First-principles data

compound & case & functional & remark & result \\
\hline
bare TiN(100) surface & reaction H2 → H* + H* (with one H going to the surface's N), 1.16 nm² supercell & rev-vdW-DF2//r2SCAN+rVV10 & not checked against measurements & energy change of reaction from isolated reactants to adsorbed products 0.72 eV \\
dissociation of adsorbed AlCl4 into AlCl3* and Cl* on Al-terminated RuAl(100) & - & optB88-vdW//rev-vdW-DF2 & this method puts whole depositions too far uphill & reaction energy relative to isolated adsorbed species, without coadsorbate interactions 0.00 eV \\